crystal & system & method & remark & result \\
\hline
hydroxylated α-Al2O3(0001), with 5.1 terminal OH and 5.1 bridging OH per nm² & Si atom (in SiH3; bonded to 3 H, and to O of the surface) of the adsorbed product of the step O-H* + SiH3(NiPr2) → O-SiH3* + HNiPr2, coverage 0.73 per nm² & HSE06 ΔSCF on r2SCAN+rVV10 geometries & its lab check passed, but had no case like this; the product may have lower forms & EB(Si 2p3/2) (adsorbate-free surface E_vac = 0, calibrated to one experimental line) 106.59 eV \\
(110) surface of tungsten with a 2×1 superstructure of oxygen in threefold hollows at half-monolayer coverage & Si atom (in SiH3; bonded to 3 H, and to 3 W of the surface) of the adsorbed product of the step SiH3(NiPr2) → SiH3* + NiPr2*, coverage 0.88 × 10¹⁴ cm⁻² & PBEsol ΔSCF on r2SCAN+rVV10 geometries & its lab check passed, but had no case like this; the product may have lower forms & Si 2p3/2 BE (vs. EF, one-point calibration to experiment) 99.53 eV \\
bare NiSi(010), in the setting Pnma, whose b is the shortest axis & surface Si atom (bonded to 4 Ni and Si, and to N of the adsorbate; 0.2 Å above the adsorbate-free surface's top heavy atom) beside intact adsorbed Ta(NMe2)5, coverage 0.44 per nm² & RPBE ΔSCF on r2SCAN+rVV10 geometries & its lab check passed, but had no case like this; the thin slab distorts; the surface is metastable, as it has a lower form; at best metastable, as a reacted form is lower & Si 2p3/2 BE (vs. EF, one-point calibration to experiment) 100.00 eV; binding energy offset of the silicon 2p3/2 photoemission peak from the substrate's own peak 0.33 eV \\
dried amorphous SiO2, with strained, exposed Si and 1.4 free OH per nm² & surface Si atom (bonded to 4 O, and to 2 N of the adsorbate; 1.2 Å below the adsorbate-free surface's top heavy atom) beside intact adsorbed Ta(NMe2)5, coverage 0.69 per nm² & r2SCAN ΔSCF on r2SCAN+rVV10 geometries & its lab check passed, but had no case like this; one small patch, and a learned potential made the glass; the surface is metastable, as it has a lower form; at best metastable, as a reacted form is lower & EB(Si 2p3/2) (adsorbate-free surface E_vac = 0, calibrated to one experimental line) 108.62 eV; binding energy offset of the silicon 2p3/2 photoemission peak from the substrate's own peak -0.19 eV; Si 2p3/2 initial-state shift vs. the substrate line 0.60 eV; final-state (screening) contribution to the Si 2p3/2 binding energy shift from the substrate line -0.79 eV \\